First-principles data

compound & case & theory & remark & result \\
\hline
aminated (001) surface of monoclinic HfO$_{2}$ with bridging NH$_{2}$ and OH densities of 3.8 and 3.8 nm⁻², respectively & reaction O-H* + MoO2Cl2 → O-MoO2Cl* + HCl, surface cell area 1.06 nm², p = 10 Pa & transition-state theory on rev-vdW-DF2//r2SCAN+rVV10 & this method missed its lab check on sticking probabilities; a lower path may exist; the adsorbed product is no minimum; the products lie above the transition state; the saddle may be that of another motion; the slab has a lower form; with estimated vibrations & log10 of the net turnover frequency in s⁻¹ at 150 °C, neglecting competing reactions 1.3; log10 of the net turnover frequency in s⁻¹ at 250 °C, neglecting competing reactions 3.1; log10 of the net turnover frequency in s⁻¹ at 350 °C, neglecting competing reactions 2.6; log10 of the net turnover frequency in s⁻¹ at 450 °C, neglecting competing reactions 2.2 \\
amorphous TiO2 with 4.1 OH per nm², carrying the product of O-H* + Mo(cht)(CO)3 → O-Mo(CO)3(cht·H)* & reaction Mo(CO)3(cht·H)* + H2 → MoH(CO)3* + cht·H2, 1.46 nm² cell, gas at 10 Pa & transition-state theory on rev-vdW-DF2//r2SCAN+rVV10 & not checked against measurements; one patch of a glass that a learned potential made; with estimated vibrations & log10 of the net turnover frequency in s⁻¹ at 150 °C, neglecting competing reactions -10.1; log10 of the net turnover frequency in s⁻¹ at 250 °C, neglecting competing reactions -7.7; log10 of the net turnover frequency in s⁻¹ at 350 °C, neglecting competing reactions -6.0; log10 of the net turnover frequency in s⁻¹ at 450 °C, neglecting competing reactions -4.8 \\
clean (100)-oriented TiN surface & reaction TiBr4 → TiBr3* + Br*, cell footprint 1.16 nm² & r2SCAN+rVV10 & - & Ti–Br separation at the saddle point for the bond that breaks 3.96 Å; lower bound on ν$_{imag}$ of the transition state 37 cm⁻¹; ZPE(TS) − ZPE(separated reactants) 0.01 eV \\
(100)-oriented Si substrate (2×1, every dimer atom bonded to one H) relative to an amorphous SiO$_{2}$ substrate (4.1 OH/nm²) & initial uptake of bis(2,4-dimethylpentadienyl)ruthenium with no inhibitor, precursor pressure of 10 Pa & transition-state theory on HSE06-D3(BJ)//r2SCAN+rVV10 (no better than guessing on published processes) & r2SCAN+rVV10 missed its lab check on sticking probabilities; first steps on ideal surfaces, not a film's selectivity; one patch of a glass that a learned potential made; the limits are for a further step that takes 1 s or no time; the slab has a lower form; this approach missed its lab check on selectivity; uptake on H-terminated Si may be too low; uptake on SiO2 is rough & log10 relative uptake rate (H-terminated Si vs. SiO$_{2}$, 150 °C, lower limit) -13.2; upper bound on log10 of the ratio of the uptake rate on H-terminated Si to that on SiO$_{2}$ at 150 °C -4.2 \\
methyl-terminated amorphous SiO$_{2}$ with residual OH (2.8 Si-CH$_{3}$ and 1.4 OH per nm²), a model of SiOCH & dicobalt hexacarbonyl tert-butylacetylene adsorbed, cell footprint 1.45 nm² & transition-state theory on optB88-vdW//r2SCAN+rVV10 & not checked against measurements; one patch of a glass that a learned potential made; the slab may have a lower form & Arrhenius activation energy E$_{a}$,des for desorption of the intact molecule, T = 250 °C 0.86 eV; log10 of the first-order rate constant for molecular desorption in s⁻¹ at 150 °C 8.2; log10 of the first-order rate constant for molecular desorption in s⁻¹ at 250 °C 10.2; log10 of the first-order rate constant for molecular desorption in s⁻¹ at 350 °C 11.5; log10 of the first-order rate constant for molecular desorption in s⁻¹ at 450 °C 12.4 \\
bare Pt(111) & reaction C4H7O* + H2O → butanal + OH* at a full inhibitor layer of butanal (bound by butanal → C4H7O* + ½ H2; 5.4 per nm²), 1.67 nm² cell & rev-vdW-DF2//r2SCAN+rVV10 & r2SCAN+rVV10 missed its lab check on layers' densities and losses; other bonds change too & overall energy change of reaction from isolated reactants to isolated products 1.75 eV; energy of desorption of the volatile product 0.77 eV \\
bare Cu(111) & reaction Ta(NMe2)5 → Ta(NMe2)4* + NMe2* (Ta(NMe2)5 = pentakis(dimethylamido)tantalum) at a full inhibitor layer of aniline (bound by aniline → C6H6N* + ½ H2; 5.4 per nm²), 1.48 nm² cell, gas at 10 Pa & transition-state theory on r2SCAN+rVV10 & not checked against measurements; a higher saddle may lie on the way; a product has no bond to the surface, and might desorb; a surface atom is drawn up, over an unknown barrier; an unconfirmed saddle; with estimated vibrations & log10 of the back-reaction rate constant in s⁻¹ at 250 °C 10.3 \\
F/NH-terminated amorphous Si$_{3}$N$_{4}$ (4.3 F nm⁻², 4.3 NH nm⁻²) & reaction Ru(EtCp)2 → Ru(EtCp)* + EtCp* (opening one of the surface's Si-N bonds; Ru(EtCp)2 = bis(ethylcyclopentadienyl)ruthenium), cell footprint 1.16 nm² & r2SCAN+rVV10 & this method missed its lab check on barriers; crowded by its periodic images; its edge-sharing tetrahedra may be unusually reactive; one patch of a glass that a learned potential made; the slab has a lower form & transition-state energy relative to the adsorbed state 2.97 eV \\
4H-SiC(0001) with 1 ML of OH (one atop each surface Si) & reaction Ru(PhEt)(Et-chd) → Ru(PhEt)* + Et-chd (with further changes of bonds; Ru(PhEt)(Et-chd) = (1-ethyl-1,4-cyclohexadiene)(ethylbenzene)ruthenium), cell footprint 0.98 nm² & optB88-vdW//r2SCAN+rVV10 & r2SCAN+rVV10 missed its lab check on barriers; a lower path may exist; from a constrained structure, not a true saddle; on the hexagonally stacked one of this polytype's two terraces & ΔE‡ relative to the separated reactants 1.48 eV \\
clean amorphous Al$_{2}$O$_{3}$ & bis(ethylcyclopentadienyl)ruthenium adsorbed on a full inhibitor layer of aniline (bound by aniline → C6H6N* + H*; 2.7 per nm²), less one molecule per cell,, surface cell area 1.11 nm², p = 10 Pa & transition-state theory on optB88-vdW//r2SCAN+rVV10 & not checked against measurements; crowded by its periodic images; one patch of a glass that a learned potential made; with estimated vibrations & log10 of the fractional coverage of physisorbed or chemisorbed intact molecules in equilibrium with the gas at 250 °C, not counting reactions 0.0 \\
native oxide of Co metal (wurtzite CoO(0001) model, 5.7 bridging OH groups per nm²) & reaction O-[C6H11]* + MoCl5 → O-MoCl4* + [C6H11]Cl* at a full inhibitor layer of 3-hexyne (bound by hexyne + H* → C6H11*; 2.8 per nm²), cell footprint 1.40 nm² & rev-vdW-DF2//r2SCAN+rVV10 & not checked against measurements; a higher saddle may lie on the way; an unconfirmed saddle; other bonds change too; this method nearly closes the oxide's gap & ΔE‡ relative to the separated reactants 1.61 eV \\
Mo(110) (clean surface) & reaction [O]* + Mo(CO)6 → [O]Mo(CO)5* + CO at a full inhibitor layer of acetic acid (bound by AcOH → C2H3O* + O* + ½ H2; 3.9 per nm²), surface cell area 1.54 nm², p = 10 Pa & transition-state theory on optB88-vdW//r2SCAN+rVV10 & not checked against measurements; from a constrained structure, not a true saddle; the top may be a constrained point on the way into the layer; with estimated vibrations & log10 of the net turnover frequency in s⁻¹ at 150 °C, neglecting competing reactions -8.5; log10 of the net turnover frequency in s⁻¹ at 250 °C, neglecting competing reactions -7.6; log10 of the net turnover frequency in s⁻¹ at 350 °C, neglecting competing reactions -6.9 \\
Co(0001) (clean surface) & reaction Ru(EtCp)2 → C14H17Ru* + H* (by C-H scission; Ru(EtCp)2 = bis(ethylcyclopentadienyl)ruthenium) at a full inhibitor layer of butylphosphonic acid (bound by BuPO3H2 → PC4H10O3* + ½ H2; 5.4 per nm²), less one molecule per cell,, cell footprint 1.47 nm² & r2SCAN+rVV10 & not checked against measurements & ΔE‡ relative to the separated reactants 1.56 eV; transition-state energy relative to the adsorbed state 2.17 eV; TS energy on the inhibited surface relative to that on the uninhibited surface, each at its best site 2.17 eV; E(adsorbed products) − E(separated reactants) 1.09 eV \\
Si(100)-(2×1):H with one H per dimer atom & reaction Si-H* + Mo(NtBu)2(NMe2)2 → Si-Mo(NtBu)2(NMe2)* + HNMe2 (Mo(NtBu)2(NMe2)2 = bis(tert-butylimido)bis(dimethylamido)molybdenum), cell footprint 2.36 nm² & optB88-vdW//r2SCAN+rVV10 & r2SCAN+rVV10 missed its lab check on barriers; a higher saddle may lie on the way & transition-state energy relative to the adsorbed state 0.59 eV; ΔE‡ relative to the separated reactants -0.30 eV \\
Ru(0001) (clean surface) & bis(cyclopentadienyl)dimethylhafnium adsorbed on a full inhibitor layer of acetic acid (bound by AcOH → C2H3O2* + ½ H2; 7.6 per nm²), cell footprint 1.57 nm² & r2SCAN+rVV10 & not checked against measurements & non-dissociative adsorption energy (negative if bound) -0.47 eV \\
bare cubic TaN(100), distorted & reaction HfCl4 → HfCl3* + Cl* at a full inhibitor layer of butylphosphonic acid (bound by BuPO3H2 → PC4H10O3* + ½ H2; 5.2 per nm²), 1.54 nm² cell & optB88-vdW//r2SCAN+rVV10 & not checked against measurements; a structure isn't fully relaxed; from a constrained structure, not a true saddle; its electronic state is in doubt; the ideal slab's distortion is peculiar to this cell & ΔE‡ relative to the separated reactants 6.06 eV; transition-state energy relative to the adsorbed state 6.67 eV \\